DFT results

Formula, Case, Theory, Remark, Energy relative to AbBcA BcAaB stacking [meV per unit cell], Distance from the top atomic plane of the lower layer to the bottom atomic plane of the upper layer [Å]
bilayer of α-In2Se3-type Ga2S3 (fourfold side up) on α-In2Se3-type Ga2S3 (fourfold side down) in AbBcA AbCcA stacking, "sites lettered from the bottom, anions in capitals", r²SCAN+rVV10, not checked against measurements, 72.59, 3.794
bilayer of α-In2Se3 (fourfold side up) on α-In2Se3 (fourfold side down) midway between AbBcA BcAaB and AbBcA CaBbC stacking, "sites lettered from the bottom, anions in capitals", optB86b-vdW, not checked against measurements; sensitive to the choice of valence shells, 32.91, 3.073